Computed values

WMoN2 in P63/mmc, C substituting for N, 1 in 16
functional: r2SCAN meta-GGA
substitution energy: 0.11 eV

CoFe, slab model of the (010) surface, film thickness ~8 Å, {110}-oriented with respect to the parent cubic axes
functional: optB86b-vdW
density of states within about 0.2 eV of the Fermi energy: 1.018 states/eV per atom
electron spin polarization in an energy window around EF: -68.69 %
max. atomic spin moment ms: 2.768 Bohr magnetons

AuInTe2 in P3m1, (11-20) surface, 9.1 Å film
functional: DFT (PBEsol)
E_vac − E_VBM: 5.09 eV

Th2SbN2 in No. 139, at a (001) biaxial strain of -2%
functional: DFT (PBEsol)
density of states within about 0.4 eV of the Fermi energy: 0.243 states/eV per atom

galena (PbS) in Fm-3m
functional: AM05
longitudinal wave velocity of the polycrystalline aggregate: 3.606 km s⁻¹
polycrystalline shear wave velocity: 2.051 km s⁻¹
Debye temperature ΘD from the average sound velocity: 227.8 K
measured: longitudinal speed of sound = 3460 m/s (NaCl type), transverse speed of sound = 1910 m/s (NaCl type), Debye temperature = 229 K (from elastic constants)

molybdenum (Mo), Mn(Mo), 1/32 substitution
functional: DFT (PBEsol)
remark: doubtful: it includes the strain energy of another functional's geometry
substitution energy: 0.50 eV

NbTaV2O8 in No. 6
functional: SevenNet-0 (machine-learned potential)
bulk modulus B: 127 GPa

MgZn5S3Se3 in P3m1, neutral Se vacancy (site 3 of 3), 36-atom cell, from the pure elements
functional: DFT (PBEsol)
ΔEf: 3.47 eV